First-principles data

Formula  Space group  Functional  Remark  Static dielectric constant ε_0
SrMg2F6  P-31m  PBEsol  -  6.2
LiCdInTeSe2  P1  PBEsol  doubtful  10.5
Li9SbAs2  Immm  PBEsol  doubtful  22.1
ZrGeO4  I41/amd  PBEsol  -  14.7